Crystal, Case, Functional, Remark, Result
rock-salt MgO, "native O interstitial (O_{i}), charge -2, Td symmetry, local vibrational mode: the only one, 3-fold degenerate", r2SCAN meta-GGA, -, squared amplitude of the normalised mass-weighted eigenvector on a nearby O atom (2nd largest value among 3 such atoms) 0.04; fraction of the mode's kinetic energy on a nearby O atom (3rd largest contribution among 3 such atoms) 0.04
pristine anatase TiO2(001), "etch step COF2(g) → COF (on 1 O and 1 Ti) + F (on 1 Ti) (COF2 breaking its C-F bond), cell area 1.28 nm²", r²SCAN+rVV10, "the saddle covers only a later part of the step; the surface is metastable, as it has a lower form", ZPVE correction to the saddle-point energy relative to isolated reactants 0.04 eV